First-principles data

r²SCANh run on ordered Mg0.5Cd0.5O (#59), on the lattice of MgZnO2 finished: calculated band-gap energy = 3.07 eV
r²SCAN+D3(BJ) run on YSc5AlN7 (#160), -3% uniaxial strain along [1-100] finished: calculated band-gap energy = 0.31 eV